Computed values

1. bond scission of adsorbed MoO<sub>2</sub>F that gives MoOF* and O* on molybdenum (110): rev-vdW-DF2 molybdenum-oxygen distance in the activated complex (bond being broken) 2.97 Å, imaginary frequency of the transition state (magnitude, rigid slab) 163 cm-1, q<sub>Bader</sub>(ads) at the TS -1.93 e, change in forward activation energy on including zero-point energy -0.01 eV